formula & space group & case & theory & remark & result \\
\hline
FeLa$_2$LiO$_6$ & No. 148 & neutral antisite Fe on the Li sublattice (FeLi), periodic cell with 40 atoms & r2SCAN meta-GGA & not the ground state & net spin magnetic moment per cell 17 Bohr magnetons; largest single-site spin moment (m$_{max}$) 3.033 Bohr magnetons \\
Ir$_2$HfMg & No. 225 & (110) face, t$_{film}$ = 6.7 Å & MS1 & doubtful & electronic DOS in a window of about ±0.2 eV centered on the Fermi energy 0.573 states/eV per atom \\
Ti2Cu3Al & Cmmm & - & BEEF-vdW & - & net spin moment 0.24 μB/atom \\
LaHf2Ir2 & I4/mmm & neutral La interstitial, 25-atom cell & r2SCAN meta-GGA & - & maximum displacement of a host atom from its unrelaxed position 0.632 angstrom \\
L12 GaFe$_3$ & - & - & PBEsol+DMFT & - & long-time d-shell moment in the paramagnet (maximum over sites) 1.784 Bohr magnetons; largest instantaneous d-electron local moment 2.326 Bohr magnetons \\
Cd$_3$BeSeTe$_3$ & No. 8 & - & r2SCAN meta-GGA & - & conduction-band effective mass 0.14 m_e \\
ZnHfN2 & I-42d & - & MACE-MPA-0 (machine-learned potential) & - & lowest Γ-point phonon frequency excluding acoustic modes (imaginary reported as negative) 100.7 cm-1 \\
Al$_2$InZn$_2$ & No. 139 & - & PET-OMat-S (machine-learned potential) & without LO-TO splitting & highest-frequency Γ mode without LO–TO splitting 277 cm-1 \\